Calculated properties

Calculations on the reaction Ru(EtCp)2 → C14H17Ru* + H* (by C-H scission; Ru(EtCp)2 = bis(ethylcyclopentadienyl)ruthenium) at a full inhibitor layer of benzoic acid (bound by PhCOOH → C7H5O2* + ½ H2; 1.9 per nm²) on bare Ru(0001) (1.57 nm² cell) with rev-vdW-DF2//r2SCAN+rVV10 (remark: not checked against measurements; the inhibitors move aside, over an unknown barrier) yield an energy of the transition state with respect to the separated reactants of 0.94 eV, a surface reaction barrier starting from the adsorbed state of 1.78 eV, a TS energy on the inhibited surface relative to that on the uninhibited surface, each at its best site of 2.78 eV and a reaction energy from the separated reactants to the adsorbed products of 0.74 eV.